Formula  System  Theory  Remark  C_Q(¹⁷O) [MHz]
amorphous form of InGaZnO4  O atom (bonded to 1 In and 2 Ga at 1.83 to 2.10 Å), defect-free, quenched sample 4  HSE06 on r²SCAN geometries  such values missed their lab check; a learned potential made the glass  5.06